Simulation summary

an N vacancy with added F near the interface of Al2O3 on Al0.25Ga0.75N(0001), 1.5 Å into the Al0.25Ga0.75N from interface 1, the Ga face, (0001), of Al0.25Ga0.75N against Al2O3 by HSE06 (remark: one site in one model; this method missed its lab check) => +2/0 trap level above the Al0.25Ga0.75N valence band edge 2.49 eV
an N dangling bond (backed by two Si and one Ga) with Se in place of the N near the interface of Si3N4 on the polar faces of Al0.25Ga0.75N, 1.4 Å into the amorphous Si3N4 from interface 1, the metal face, (0001), of Al0.25Ga0.75N against Si3N4 by r²SCAN (remark: one site in one model; one charge is only metastable; the glass itself may hold the carrier; the carrier is trapped on other atoms nearby; the same calculation in HSE06 missed its lab check) => +1/0 trap level above the Al0.25Ga0.75N valence band edge 0.37 eV